Simulation summary

double perovskite NaLa$_{2}$RuO$_{6}$ by r2SCAN meta-GGA -> m$_{e}$* 4.30 m_0
Bi6MoO12 (R-3) by r2SCAN meta-GGA -> m$_{e}$* 1.30 m_0
orthorhombic KCu$_{2}$Br$_{2}$Cl (No. 63) by r2SCAN+rVV10 -> m$_{e}$* 0.37 m_0
trigonal Ra$_{3}$MnSn$_{2}$O$_{9}$ (No. 164) by r2SCAN+U -> m$_{e}$* 0.57 m_0
monoclinic Cs$_{3}$LaAc$_{2}$S$_{6}$ (No. 12) by r2SCAN+rVV10 -> m$_{e}$* 0.56 m_0
rhombohedral Cu$_{3}$TaSe$_{3}$S (No. 160) by r2SCAN meta-GGA -> m$_{e}$* 1.10 m_0
rhombohedral Ag$_{2}$TcCl$_{6}$ (No. 148) by r2SCAN+rVV10 -> m$_{e}$* 2.80 m_0
orthorhombic Ag$_{2}$SiS$_{3}$ (No. 36) by r2SCAN meta-GGA -> m$_{e}$* 0.26 m_0
orthorhombic Ca$_{2}$InCl$_{5}$ (No. 63) by r2SCAN+rVV10 -> m$_{e}$* 1.40 m_0
CsAl3P6O20 (Aea2) by r2SCAN meta-GGA -> m$_{e}$* 0.53 m_0
trigonal Ca$_{3}$Mg$_{2}$Cu$_{2}$As$_{4}$ (No. 164) by r2SCAN meta-GGA -> m$_{e}$* 0.50 m_0
KDP-type NH$_{6}$AsO$_{4}$ by r2SCAN meta-GGA -> m$_{e}$* 0.54 m_0
monoclinic TlTiSbO$_{4}$ (No. 11) by r2SCAN+rVV10 -> m$_{e}$* 1.50 m_0
tetragonal PbIn$_{2}$F$_{4}$ (No. 139) by r2SCAN+rVV10 -> m$_{e}$* 0.30 m_0
triclinic C$_{8}$H$_{12}$NNaO$_{10}$ (No. 2) by r2SCAN+rVV10 -> m$_{e}$* 6.80 m_0
monoclinic BaSr(CO$_{3}$)$_{2}$ (No. 15) by r2SCAN meta-GGA -> m$_{e}$* 1.10 m_0